DFT results

- splitting of surface-bound AlH(CH$_{3}$)$_{2}$F into adsorbed Al(CH$_{3}$)$_{2}$F and one hydrogen adatom on the aluminum-terminated (100) face of RuAl precovered with 13.0 fluorine atoms per square nanometer, 1.07 nm² cell: r2SCAN+rVV10//rev-vdW-DF2 (remark: the same calculation in rev-vdW-DF2 missed its lab check on clean surfaces' barriers; the layer rearranges into a higher form than its reference, and a lower one may exist; an adsorbed state may be short-lived; the surface itself rearranges; no saddle, and the path may rise further) energy of the proposed path's top above the separately adsorbed products 0.81 eV
- oxygen vacancy in amorphous Ga–Zn–O (Ga:Zn = 1:5): HSE (remark: a learned potential made the glass; not checked against measurements) standard deviation over samples of the long-range migration barrier from the deepest site (charge +2) 0.16 eV
- hcp Ru (11$\bar{2}$4)[1$\bar{1}$00] symmetric tilt grain boundary containing W, one solute atom per 0.65 nm²: RPBE (remark: the same calculation in r2SCAN missed its lab check) segregation energy from a substitutional site in bulk Ru (negative if bound) (most stable site) -0.08 eV
- monoclinic Ga$_{2}$O$_{3}$, O vacancy next to an O vacancy, on the O site with 3 Ga neighbours at a mean 1.91 Å and the O site with 3 Ga neighbours at a mean 1.87 Å, net spin 0 μB at charge +2 and 1 μB at charge +1: DD-r2SCAN (remark: one charge is never the lowest (negative U); the host also self-traps holes; such values missed their lab check) emission width at 0 K (hole capture at charge +1) 0.48 eV
- AlN, N-site Si, net spin 3 μB at charge +2 and 2 μB at charge +1: r²SCAN (remark: the spin is unsure; this method missed its lab check) transition level above valence band (+2/+1) 1.14 eV, transition level below conduction band (+2/+1) 3.77 eV
- intermediate species in the vapor-phase ligand exchange of In(CH$_{3}$)$_{3}$ with BH$_{3}$ producing InH(CH$_{3}$)$_{2}$ and BH$_{2}$CH$_{3}$, singlet, with both the old and the new bonds: PW6B95-D3(BJ)//ωB97X-D3(BJ) (remark: not checked against measurements) enthalpy at 298 K relative to the separated reactants -124.3 kJ/mol
- OH-terminated α-quartz SiO$_{2}$(0001) with 9.7 geminal OH groups per nm², ordered monolayer of the silanetriol C2H8O3Si (O-H* + R-Si(OH)3 → O-Si(OH)2R* + H2O, R = ethyl): r2SCAN+rVV10 on rev-vdW-DF2 geometries (remark: this kind of calculation missed its lab check; the silanes aren't cross-linked) packing density with the lowest energy per molecule (out of 3.25 and 4.87) 3.25 molecules/nm²
- AlAs, Al-site Bi: r²SCAN Bader charge of the Bi atom (defect charge +2) 0.62 e, Bader charge of the Bi atom (defect charge +1) 0.65 e, Bader charge of the Bi atom (defect charge 0) 0.68 e